r2SCAN+rVV10 run on zinc-blende InAs (space group F-43m) finished: volumetric mass density = 5.60 g/cm3, E_compound − E_competing phases = -274 meV/atom, cohesive energy Ec = 3.21 eV atom⁻¹; vs measured: density 5.667 g/cm³ (cubic, 300 K), cohesive energy 2.82 eV per atom (enthalpy of atomisation)